Calculations on Ba4HfSn2RuO12 (R-3m) with r2SCAN meta-GGA yield a net magnetization of 0.1 μ_B/atom.

With DFT (PBEsol), we obtain for triclinic TiAlBrCl$_5$ (P1, no. 1) a net magnetization of 0.1 μ_B/atom.

Calculations on a thin (001)-oriented layer of titanium ruthenium arsenide (Ti$_5$Ru$_6$As) (about 13 Å thick (on the ordered crystal's own axes), with V for the outermost Ti) with r2SCAN meta-GGA yield a net magnetization of 0.2 μ_B/atom.

Calculations on the (100) facet of monoclinic Co$_2$PdNi$_3$ intermetallic (C2/m, no. 12) (8.2 Å film) with r2SCAN meta-GGA yield a net magnetization of 1.1 μ_B/atom.

With HSE06 hybrid DFT, we obtain for the (10-10) surface of WCo4Al (P-3m1) (4.0 Å film) a net magnetization of 1.3 μ_B/atom.

With DFT (PBEsol), we obtain for the (100) facet of tetragonal Rh2TbB2C (#139) (3.8 Å thin film) a net magnetization of 1.0 μ_B/atom.

Calculations on OsInO4 (P21/c) with DFT (PBEsol) yield a net magnetization of 0.1 μ_B/atom.

With HSE06 hybrid DFT, we obtain for a (010) slab of double perovskite La2ZnIrO6 (11.5 Å thin film) (remark: doubtful: two programs disagree under PBEsol) a net magnetization of 0.1 μ_B/atom.

With r2SCAN meta-GGA, we obtain for the (100) facet of tetragonal Co$_3$Ag$_2$Cu$_2$ intermetallic (I4mm, no. 107) (6.6 Å film) a net magnetization of 0.8 μ_B/atom.

With HSE06 hybrid DFT, we obtain for the (110) facet of tetragonal MnCo$_4$Al$_5$ intermetallic (P4/mmm, no. 123) (4.0 Å film) a net magnetization of 1.0 μ_B/atom.

With HISS, we obtain for monoclinic FePd$_4$Co$_3$Pt intermetallic (Cm, no. 8) a net magnetization of 1.3 μ_B/atom.

With DFT-LDA, we obtain for the (100) surface of FePt2Ni6 (C2/m) (7.7 Å film) a net magnetization of 0.8 μ_B/atom.

With HSE06 hybrid DFT, we obtain for rhombohedral iron copper oxide (FeCuO$_3$) (R$\bar{3}$, no. 148) (remark: not the ground state) a net magnetization of 0.6 μ_B/atom.

Calculations on a 2D slab of triclinic barium rhodium fluoride (BaRh$_2$F$_{12}$) (P$\bar{1}$, no. 2) (1 layer) with rVV10 yield a net magnetization of 0.3 μ_B/atom.

Calculations on the (100) facet of orthorhombic cobalt silicide (Co$_3$Si) (Pmmn, no. 59) (7.9 Å film) with r2SCAN+rVV10 yield a net magnetization of 1.2 μ_B/atom.

Calculations on the (001) facet of monoclinic Fe$_2$Pd$_5$ intermetallic (C2/c, no. 15) (7.0 Å film) with DFT (PBEsol) yield a net magnetization of 1.2 μ_B/atom.

Calculations on orthorhombic ordered Hf$_{0.5}$Ti$_{0.5}$VO$_4$ (Cmmm, no. 65) with BEEF-vdW yield a net magnetization of 0.2 μ_B/atom.

Calculations on the (100) facet of inverse trirutile WV$_2$O$_6$ (9.3 Å film) with HSE06 hybrid DFT (remark: doubtful: the run may have ended in a false, metastable or unconverged electronic or spin state) yield a net magnetization of 0.4 μ_B/atom.

Calculations on a (001) film of Ir6NiGa5 (about 13 Å thick ({110} on the underlying cubic axes), with Al for the outermost Ga) with DFT-LDA yield a net magnetization of 0.0 μ_B/atom.

With HISS, we obtain for the (11$\bar{2}$0) facet of hexagonal yttrium manganese carbide (YMnC$_2$) (P6$_3$/mmc, no. 194) (5.0 Å film) (remark: doubtful: the cells may differ in a second way, such as a distortion that only some of them made, so their differences needn't come from the stated change) a net magnetization of 0.7 μ_B/atom.

Calculations on the (001) facet of monoclinic CoNi intermetallic (C2/m, no. 12) (3.8 Å film) with DFT (PBEsol) yield a net magnetization of 1.3 μ_B/atom.

With r2SCAN meta-GGA, we obtain for a thin (100)-oriented layer of TiMo$_2$Al$_2$ intermetallic (about 10 Å thick (on the ordered crystal's own axes), with Co for the outermost Al) a net magnetization of 0.4 μ_B/atom.

Calculations on RbMnVCl6 (P312) with DFT-LDA yield a net magnetization of 0.8 μ_B/atom.

With DFT (PBEsol), we obtain for tetragonal CrW$_5$Pt$_2$ intermetallic (P$\bar{4}$m2, no. 115) a net magnetization of 0.1 μ_B/atom.

Calculations on CaCrF5 (C2/c) with MS0 yield a net magnetization of 0.4 μ_B/atom.

With DFT (PBEsol), we obtain for rhombohedral copper tin oxide (CuSnO$_3$) (R$\bar{3}$, no. 148) a net magnetization of 0.2 μ_B/atom.

With DFT (PBEsol), we obtain for the (110) facet of tetragonal Ti$_5$Fe$_4$Rh intermetallic (P4/mmm, no. 123) (4.2 Å film) a net magnetization of 0.0 μ_B/atom.

With AM05, we obtain for a (001) film of Ni2PtF8 (about 8 Å thick (on the ordered crystal's own axes), with Cl for the outermost F) a net magnetization of 0.4 μ_B/atom.

Calculations on tetragonal barium manganese iron arsenide (BaMnFeAs$_2$) (I$\bar{4}$m2, no. 119) with HSE06 hybrid DFT yield a net magnetization of 1.4 μ_B/atom.

Calculations on a 2D slab of monoclinic VTeSe$_4$ (C2/m, no. 12) (1 layer) with HSE06+D3(BJ) yield a net magnetization of 0.2 μ_B/atom.

Calculations on the (110) facet of orthorhombic chromium molybdenum arsenide (CrMoAs$_2$) (Pmc2$_1$, no. 26) (14.5 Å film) with DFT (PBEsol) (remark: doubtful) yield a net magnetization of 0.0 μ_B/atom.

Calculations on the (110) facet of monoclinic manganese titanium sulfide (Mn$_2$TiS$_4$) (C2/m, no. 12) (9.4 Å film) with HSE03 yield a net magnetization of 1.3 μ_B/atom.